Calculated properties

Formula & Case & Method & Remark & Excess energy per surface area (mean of both faces, relative to the crystal) [J/m²] & Energy relative to the bulk monoclinic (P21/c) phase [meV per cation] & Vacuum level at the polarization's positive face minus that at its negative face [eV] \\
\hline
a free-standing (011) film of 5 cation layers cut from polar orthorhombic (Pmn21) HfO2 & indexed on a 3.4 × 5.1 × 3.8 Å cell, bare, faces named by its polarization as cut & r2SCAN on r2SCAN+rVV10 geometries & not checked against measurements; the film left that phase as it relaxed, and what it became depends on the search & 0.916 & 373.3 & 0.00 \\